Calculated properties

Within DFT (r2SCAN), a Bi-for-Hf substitution (Bi_Hf) in Mg2GeHfO6 in R3, No. 146 (1 in 4) is found to have a total spin magnetic moment of the cell of 1 μ_B and a max. atomic spin moment ms of 0.185 μ_B.
Fe substituting for Mn in MnS in R-3m (1 in 14) was studied in RPBE, where its total spin magnetic moment of the cell equals 1 μ_B and its max. atomic spin moment ms equals 4.068 μ_B.
Mg2Zn3O5 in Imm2 was studied in DFT (PBEsol), where its calculated largest gap near EF equals 1.528 eV and its calculated electronic gap between occupied and empty levels equals 1.528 eV. In experiments on Zn0.6Mg0.4O (alloy, wurtzite, P63mc), the optical gap is 4.35 eV (film, 298 K, direct-gap plot, excitonic edge, barrier layer, optical transmittance).
Within DFT (PBEsol), the (11-20) face of La3YO6 in P3m1, No. 156 (7.7 Å film) is found to have an EA of 1.25 eV.
Within SCAN, ZrTi4N5 in Immm, No. 71 is found to have a near-Fermi-level density of states (DOS, window half-width ≈ 0.4 eV) of 0.414 states/eV per atom.
Within PBE+D3, a two-dimensional (2D) nanosheet of hexagonal GaS (2 layers) is found to have an ionization potential of 5.85 eV. In the lab, GaS (P63/mmc) shows an ionisation energy of 6.5 eV.
Within DFT (PBE), the (10-10) face of TiNi2Al3 in P-3m1, No. 164 (9.7 Å film) is found to have an average nearest-neighbour interatomic distance of 2.469 Å, a film thickness (nucleus to nucleus) of 8.843 Å and a separation of the closest pair of atoms of 2.365 Å.
Within DFT-LDA, the (11-20) surface of NiAuSn2 in P-3m1 (8.4 Å film) (remark: doubtful: it includes the strain energy of another functional's geometry) is found to have a γ_surf of 1.19 J m-2.
The (110) surface of chalcopyrite MgSiN2 in I-42d (6.5 Å film) was studied in HSE06@PBE, where its EA equals 2.55 eV.
The (11-20) surface of IrAl3 in P63/mmc (8.6 Å film) was studied in DFT (PBE), where its γ_surf equals 1.23 J m-2.
Within DFT (PBEsol), the (110) surface of rock-salt TiN in Fm-3m (7.4 Å film) is found to have a work function φ of 3.11 eV. Measurements on TiN (Fm-3m) find a work function of 4.7 eV.
Within WC, neutral antisite Ti on the Ta sublattice (Ti_Ta) in TiTa2N3 in I4/mmm, No. 139 (30-atom cell) is found to have a near-Fermi-level density of states (DOS, window half-width ≈ 0.4 eV) of 0.411 states/eV per atom.